P63mc GaN(10-10) on P63/mmc GaS(0001) / r2SCAN+rVV10 / work of separation per unit area: 0.37 J m⁻² / minimum interfacial distance: 3.20 Å / interfacial dipole shift: 0.26 eV
I4/mmm WSi2(001) on Cmcm SnSe(010) / r2SCAN+rVV10 (remark: this method failed a lab check: work of separation) / work of separation per unit area: 1.00 J m⁻²
Pnnm CuSe2(010) on Fm-3m Mg2Ge(110) / r2SCAN+rVV10 (remark: this method failed a lab check: work of separation) / work of separation per unit area: 2.25 J m⁻²
orthorhombic Ag2BaSnSe4(010)/cubic strontium fluoride (111) stack / r2SCAN+rVV10 / work of separation per unit area: 0.29 J m⁻² / minimum interfacial distance: 2.65 Å / interfacial dipole shift: 0.76 eV